| Formula | Symmetry | System | Theory | Remark | Result |
|---|---|---|---|---|---|
| isolated neutral Al–Ag diatomic system | - | head-on impact, CM-frame energies, lowest electronic state obtained | scalar-relativistic ωB97M-V | not checked against measurements | closest-approach distance at 1 eV 1.826 Å; closest-approach distance at 3 eV 1.709 Å; closest-approach distance at 10 eV 1.499 Å; closest-approach distance at 30 eV 1.263 Å; closest-approach distance at 100 eV 1.003 Å; closest-approach distance at 300 eV 0.765 Å |
| unsupported (110) nanosheet comprising 8 cationic layers of m-HfO$_{2}$ (P21/c) | - | ε$_{∥}$ = +3% (biaxial), no surface passivation | one-shot HSE06 on r2SCAN+rVV10 orbitals and geometries | not checked against measurements; the k-mesh can miss a band edge | ionisation energy (mean of both faces) 6.94 eV; electron affinity averaged over both surfaces 1.62 eV; computed band-gap energy (counting any surface states) 5.32 eV |
| tetragonal YCoGa$_{5}$ | P4/mmm, #123 | after r2SCAN structural relaxation | hybrid DFT (HSE06) | - | (ρ₀λ)_a, constant mean free path 13.9 ×10⁻¹⁶ Ω m²; ρ₀λ product along c (constant mean free path approximation) 29.1 ×10⁻¹⁶ Ω m²; ρ×λ figure of merit (constant mean free path, from the isotropic average of the conductivity tensor) 16.8 ×10⁻¹⁶ Ω m² |
| gas-phase reaction GaH2(NEt2) → GaH2 + NEt2 | - | - | a collision-limit estimate on r2SCAN-D4//PBE0-D3(BJ) | not checked against measurements | log10 of an upper bound on the high-pressure rate constant in s⁻¹ at 200 °C -15.3; log10 of an upper bound on the high-pressure rate constant in s⁻¹ at 300 °C -9.4; log10 of an upper bound on the high-pressure rate constant in s⁻¹ at 400 °C -5.2 |
| F on O's site in amorphous In-Ga-Zn oxide (In:Ga:Zn = 1:3:6) | - | at an O site originally bonded to Ga at 1.83 Å, Zn at 2.04 Å, In at 2.13 Å | DFT (r2SCAN) | a learned potential made the glass; not checked against measurements; one site in one model; in a larger cell the conduction band may take its electrons | E$_{c}$ − ε(+/-) -0.66 eV |
| amorphous In-Ga-Zn oxide (In:Ga:Zn = 4:1:1) | - | O atom (bonded to 1 In and 2 Ga at 1.84 to 2.22 Å), defect-free, quenched sample 2 | r2SCAN with semicore states | such values missed their lab check; a learned potential made the glass | oxygen-17 quadrupolar coupling C_Q 4.18 MHz |
| gaseous RuClBr3 | - | name: tribromochlororuthenium | ωB97M-V//ωB97X-D3(BJ) | - | singlet-to-triplet electronic energy change 0.29 eV; quintet-state electronic energy relative to the singlet state 0.33 eV |
| a-GaZnO (Ga:Zn = 2:1) | - | Zn atom (bonded to 4 O; 3.11 Å from the defect) at an O vacancy (charge 0; the missing O was bonded to 3 Ga; nearest metals Ga at 1.6 Å, Ga at 1.7 Å, Ga at 2.4 Å, Ga at 2.8 Å and Zn at 3.1 Å) | DFT (r2SCAN) | such values missed their lab check; a learned potential made the glass; includes a lasting rearrangement of the glass | QCC C_Q for Zn-67 -19.7 MHz; EFG asymmetry parameter η 0.89 |
| isolated neutral Co–I diatomic system | - | state: lowest found, ratio: interaction energy / unscreened nuclear repulsion energy | scalar-relativistic r2SCAN | not checked against measurements | screening function at an interatomic distance of 0.3 Å 0.129; screening function at an interatomic distance of 0.35 Å 0.101; screening function at an interatomic distance of 0.4 Å 0.0810; screening function at an interatomic distance of 0.45 Å 0.0653; screening function at an interatomic distance of 0.5 Å 0.0517; screening function at an interatomic distance of 0.6 Å 0.0333 |
| gas-phase reaction SnF(OH)3 → Sn(OH)3 + F | - | - | a collision-limit estimate on ωB97M(2)//PBE0-D3(BJ) | not checked against measurements | log10 of an upper bound on the high-pressure rate constant in s⁻¹ at 200 °C -35.3; log10 of an upper bound on the high-pressure rate constant in s⁻¹ at 300 °C -26.2; log10 of an upper bound on the high-pressure rate constant in s⁻¹ at 400 °C -19.9 |
| α-Al2O3 | R-3c | interstitial Fe, charge -1, spin 1/2, about C1 symmetry, nucleus: O with 3 Al at 1.73 to 1.87 Å, 2.77 Å from the atom with the most spin | PBEsol on HSE06 geometries | this charge is never the stable one | ¹⁷O hyperfine coupling (A$_{xx}$ + A$_{yy}$ + A$_{zz}$)/3 23.4 MHz; uniaxial hyperfine constant b of the oxygen-17 nucleus (A∥ = a + 2b) 1.25 MHz; Voronoi spin population of the atom -0.016 electrons |
| dissociation of adsorbed CH$_{2}$OH into adsorbed CH$_{2}$ and OH on the Si-terminated Mo$_{3}$Si(110) surface | - | - | rev-vdW-DF2 | - | length of the breaking C-O bond in the transition state 1.92 Å; ν$_{imag}$ of the transition state (magnitude, slab frozen) 333 cm-1; net charge on the adsorbate at the saddle point (Bader partitioning) -0.78 e; ZPE correction to the forward barrier -0.09 eV |